Calculated properties

Cs5Br4Cl [I4/mmm] by r2SCAN+rVV10 shifted to the HSE06 gap => direct absorption edge (α = 1 μm⁻¹) 5.64 eV, calculated optical absorption onset relative to E_g 0.06 eV, direct absorption edge (α = 10 μm⁻¹) 6.16 eV, direct contribution to the absorption coefficient at 589 nm 0.00 per μm, theoretical maximum power conversion efficiency of a 0.5 μm thick solar cell from direct absorption 0.0 %
Ba2NiIr3O12 [C2/m] by r2SCAN+U => EFG tensor eigenvalue V_zz for Ba 1.34 ×10²¹ V/m², η_Q(Ba) 0.69, magnitude of e²qQ/h at the Ba site 7.67 MHz, Ba NQR frequency ν_NQR (highest line) 4.13 MHz, EFG tensor eigenvalue V_zz for Ni -1.04 ×10²¹ V/m², η_Q(Ni) 0.49